Simulation summary

Task: estimate the TM result for monoclinic HfRuI2Br4 (C2/m, no. 12) (remark: doubtful: it includes the strain energy of another functional's geometry).
Answer: energy of mixing ΔE_mix (reference states: HfRuI6 and HfRuBr6, both in space group P-31m) 3.421 meV atom⁻¹